First-principles data

crystal; space group; system; theory; result; experiment
Cd₂SeTe; P3m1, no. 156; +3% biaxial strain in the (0001) plane; DFT-PBE; lowest q = 0 optical phonon frequency ν_opt (minus sign if imaginary) 30.01 1/cm; -
Hf₃AlC₂ MAX phase; -; -; DFT-PBEsol; lowest q = 0 optical phonon frequency ν_opt (minus sign if imaginary) 42.21 1/cm; -
AlN; -; on the lattice of GaN; DFT (LDA); "lowest q = 0 optical phonon frequency ν_opt (minus sign if imaginary) 237.1 1/cm; mean electronic dielectric constant ε_∞ 4.633; direction-averaged n(0) 2.153; extraordinary minus ordinary refractive index 0.058"; unstrained AlN (P63mc): electronic permittivity 4.6, refractive index 2.15 (infrared)
GeSb₂Se₂Te₂; R3m, no. 160; -; rVV10; lowest q = 0 optical phonon frequency ν_opt (minus sign if imaginary) 31.53 1/cm; -
Ga₂Al₂Se₃S; P3m1, no. 156; -; PBE+D3(BJ); "lowest q = 0 optical phonon frequency ν_opt (minus sign if imaginary) 14.39 1/cm; mean electronic dielectric constant ε_∞ 7.009"; -
GeYSbS₄; I4̄m2, no. 119; -; PET-OMAD-S (machine-learned potential); lowest q = 0 optical phonon frequency ν_opt (minus sign if imaginary) -119.5 1/cm; -
AuCu₉Sn₂; P3m1, no. 156; -; SevenNet-l3i5 (machine-learned potential); lowest q = 0 optical phonon frequency ν_opt (minus sign if imaginary) 15.65 1/cm; -
PdCuSn₈; C222, no. 21; -; PET-OMat-S (machine-learned potential); lowest q = 0 optical phonon frequency ν_opt (minus sign if imaginary) 48.00 1/cm; -